{"compound": "silicon (Si)", "space_group": "Fd-3m", "system": "silicon recoil atom, primary knock-on atom with 4 bonds to Si, directed along [0.33 0.32 1], 30° from head-on with a bonded neighbor, aimed 1.2 Å wide of the Si atom 2.0 Å ahead, 144-atom system at 0 K", "method": "r2SCAN molecular dynamics", "maximum PKA displacement at a recoil energy of 6.91 eV [Å]": 1.09, "maximum PKA displacement at a recoil energy of 9.95 eV [Å]": 1.58, "maximum PKA displacement at a recoil energy of 11.9 eV [Å]": 2.68, "maximum PKA displacement at a recoil energy of 14.3 eV [Å]": 3.14, "maximum PKA displacement at a recoil energy of 17.2 eV [Å]": 3.48, "maximum PKA displacement at a recoil energy of 20.6 eV [Å]": 3.79}
{"compound": "HfO2", "system": "recoiling Hf atom, monoclinic baddeleyite structure, axes a < b < c, β = 99°, bonded to 7 O, 192-atom cell at 0 K, kicked about 3° off [100], 33° from pointing at a bonded neighbour, on a line that passes 1.1 Å from the O atom 1.7 Å ahead", "method": "r2SCAN molecular dynamics", "maximum PKA displacement at a recoil energy of 42.8 eV [Å]": 3.44}
{"compound": "silicon nitride (Si3N4)", "system": "nitrogen recoil atom, β phase of Si3N4, site on a 3-fold axis coordinated by 3 Si, 182 atoms, T = 0 K, knock-on tilted about 3° from [11-20] and at 22° to a bond vector from the site, aimed 0.2 Å wide of the N atom 4.8 Å ahead", "method": "r2SCAN molecular dynamics", "maximum PKA displacement at a recoil energy of 35.7 eV [Å]": 2.76}